Calculated properties

compound & space group & case & method & remark & result \\
\hline
Pt4Si3Ge5 & P-43m & - & DFT (LDA) & doubtful & ΔH$_{mix}$ relative to PtSi$_{2}$ (Fm$\bar{3}$m) and PtGe$_{2}$ (Fm$\bar{3}$m) 20.67 meV/atom \\
KMgSb (potassium magnesium antimonide) & P4/nmm & - & DFT (LDA) & - & formation energy per atom -0.64 eV per atom \\
B$_{8}$P$_{5}$Sb$_{3}$ & Pm & - & PET-OMAD-S (machine-learned potential) & - & formation energy per atom -0.03 eV per atom \\
CsBe$_{4}$P$_{3}$ (cesium beryllium phosphide) & P4/mmm & -1% uniaxial strain along [100] & DFT (r2SCAN) & - & total energy per atom referenced to zero strain 0.825 meV/atom; uniaxial stress σ (positive in tension) -1.558 GPa \\
Ti-Mg compound Ti$_{3}$Mg$_{5}$ & Pmmm & - & MACE-MPA-0 (machine-learned potential) & - & softest optical mode frequency at q = 0 (negative if unstable) 129.9 cm⁻¹ \\
Cu-Au-Sn compound CuAuSn & I4/mmm & +1.5% biaxial strain in the (001) plane & DFT (LDA) & doubtful & total energy per atom referenced to zero strain 2.379 meV/atom \\
B2 PdMn & Pm$\bar{3}$m & +2.4% biaxial strain in the (001) plane, other dimensions held & DFT (r2SCAN) & not the ground state & softest optical mode frequency at q = 0 (negative if unstable) 181.3 cm⁻¹ \\
Ta-Mo compound Ta$_{3}$Mo$_{5}$ & Im$\bar{3}$m & - & r2SCAN+SOC & doubtful: it includes the strain energy of another functional's geometry & formation energy per atom -0.17 eV per atom \\
NaZn$_{2}$GaO$_{4}$ (sodium zinc gallium oxide) & I$\bar{4}$2m & +2% biaxial strain in the (110) plane & PBEsol+U & - & total energy per atom referenced to zero strain 4.731 meV/atom; average in-plane stress (tensile positive) 3.495 GPa \\
Pb3S2BrCl & Cm & - & PET-OMAD-S (machine-learned potential) & - & bulk modulus B 22 GPa \\
InGa4Sb5 & I-4m2 & - & DFT-PBEsol & - & bulk modulus B 49 GPa \\
ZnSn2C3N6 & C2/m & at 16 GPa & hybrid DFT (HSE06) & - & calculated band gap 0.62 eV \\
TaPt2 & Cmcm & -1.5% uniaxial strain along [100] & hybrid DFT (HSE06) & - & calculated band gap 0.00 eV \\
AlGaTe$_{2}$ (aluminum gallium telluride) & Cm & - & DFT (LDA) & - & V/N 29.6 Å^3/atom \\
Ag-Cu-In compound Ag$_{2}$CuIn & Pmm2 & - & DFT-PBEsol & - & V/N 16.6 Å^3/atom \\
Zn$_{2}$CdSe$_{2}$Te & Cmc2$_{1}$ & - & DFT (LDA) & - & hole conductivity effective mass (directional harmonic mean) 0.171 mₑ \\
Mg-Y-Au-Ga compound MgYAuGa & F$\bar{4}$3m & +1% uniaxial strain along [110] & MACE-MPA-0 (machine-learned potential) & - & V/N 20.8 Å^3/atom \\
Re-Pt compound RePt$_{8}$ & I4/mmm & - & GFN1-xTB (tight binding) & - & elastic constant C$_{11}$ 179.0 GPa; elastic constant C$_{12}$ 189.3 GPa; elastic constant C$_{13}$ 169.2 GPa; elastic constant C$_{33}$ 196.6 GPa; elastic constant C$_{44}$ 9.95 GPa \\
Eu2HfZrP4 & P2/m & - & hybrid DFT (HSE06) & not the ground state & V/N 22.0 Å^3/atom \\
MnFe & Pmmn & - & DFT (r2SCAN) & - & DOS within ~0.4 eV of E$_{F}$ 1.170 states/eV per atom \\
K-Na-Sr-Sn compound KNaSrSn & F$\bar{4}$3m & - & DFT-PBEsol & without LO-TO splitting & ω$_{max}$(Γ) 139 cm⁻¹ \\
BaMg$_{2}$As$_{2}$ (barium magnesium arsenide) & Fddd & - & hybrid DFT (HSE06) & - & calculated band gap 1.45 eV \\
InB$_{4}$P$_{4}$Sb & Imm2 & - & hybrid DFT (HSE06) & doubtful: it includes the strain energy of another functional's geometry & formation energy per atom -0.02 eV per atom \\
Mn-Ag compound MnAg$_{2}$ & P4/nmm & on the lattice of TiAg2 & DFT-PBEsol & - & magnetization M 1.16 μB/atom \\